DFT results

double perovskite Sr2CoIrO6 [C2/m] by r2SCAN+U => formation energy -2.03 eV/atom
Gd3Fe2Co9Ni4 [P6/mmm] by DFT (r2SCAN) => largest atomic moment 7.29 μB, magnetisation 0.01 T, size of the spin polarisation at Fermi level 66 %, lead of parallel spins over the best other order -55 meV per magnetic atom
LaVO4 (lanthanum vanadate) [Cmcm] by DFT (r2SCAN) => shear modulus 30 GPa, Young's modulus 82 GPa
CuMn2Ti2O6(OH)4 [P2_1/c] by PBE0 => formation energy -1.90 eV/atom
Cs2IrO3 [Immm] by r2SCAN+rVV10 => formation energy -1.30 eV/atom
Ag2S [Cmcm] by r2SCAN+D4 => computed least direct gap 1.51 eV [experiment: Ag2S (P21/c): band gap = 1.1 eV (approximate value)]
NaCu6Sn2 [P4/mmm] by DFT (r2SCAN) => volume 17.0 Å³/atom
Nb2IrB2 [P4/mnc] by DFT (PBE) => density 11.00 g/cm³, energy above competing phases 74 meV/atom, cohesive energy 7.44 eV/atom, states at Fermi level 0.67 per eV per atom
LaTi2O4 [Cmcm] by DFT (r2SCAN) => density 6.06 g/cm³, energy above competing phases 138 meV/atom, cohesive energy 6.70 eV/atom
CsAgF5 [P4/nmm] by DFT (r2SCAN) => volume 18.9 Å³/atom
Ti2H5 [P4/mmm] by DFT (r2SCAN) => magnetic moment 0.00 μB/atom
BaPbWO5 [C2/m] by hybrid DFT (HSE06) => computed least direct gap 3.80 eV